Within rev-vdW-DF2//r2SCAN+rVV10, the reaction 1/2 H2(g) → H(surface) on initially bare Ir(111), after adsorbing 15.7 H per nm² (0.76 nm² cell) (remark: r2SCAN+rVV10 missed its lab check) is found to have a mean reaction energy between zero coverage and this coverage of -0.34 eV and a mean reaction energy between 11.8 nm⁻² and this coverage of -0.15 eV.
Within RPBE//r2SCAN+rVV10, the reaction HF(g) → HF(surface, split or whole) on structurally rearranged fluorine-bearing amorphous SiO₂ that has adsorbed 0.7 HF molecules per square nanometer (surface area of 1.45 nm² per cell) (remark: not checked against measurements; a rebuilt layer, which a real surface needn't reach; one patch of a glass that a learned potential made) is found to have a mean reaction energy between zero coverage and this coverage of -0.89 eV.
The reaction HCl(g) → HCl(surface, split or whole) on rearranged OH-bearing amorphous InGaZnO₄ surface at an adsorbed HCl coverage of 5.2 nm⁻² (surface area of 1.16 nm² per cell) was studied in r2SCAN+rVV10 (remark: not checked against measurements; a rebuilt layer, which a real surface needn't reach; one patch of a glass that a learned potential made), where its mean reaction energy between zero coverage and this coverage equals -1.53 eV and its mean reaction energy between 3.4 nm⁻² and this coverage equals -1.17 eV.
Within r2SCAN+rVV10, the reaction O(g) → O(surface) on clean Cu(100) surface after uptake of 11.8 O atoms/nm² (surface area of 1.01 nm² per cell) (remark: this method missed its lab check; a rebuilt layer, which a real surface needn't reach) is found to have a mean reaction energy between zero coverage and this coverage of -4.56 eV.